Simulation summary

At the ωB97M-V//ωB97X-D3(BJ) level, the gas-phase dissociative ionization e⁻ + NCO → CO + N⁺ + 2 e⁻ (parent molecule: the neutral radical of the isocyanato ligand) (remark: not checked against measurements) shows an E<sub>th</sub> (thermochemical, 0 K) of 17.03 eV.